Formula  Symmetry  System  Method  Strain-induced change in total energy [meV/atom]  Stress in shear [GPa]
H4NF  P63mc  +4.5% shear strain between [1-100] and [0001]  PBE  0.341  0.228